PET-OMAD-S (machine-learned potential) run on SnZn5SeTe5 (No. 8) finished: lowest optical phonon frequency at Γ (imaginary shown as negative) = -38.19 cm⁻¹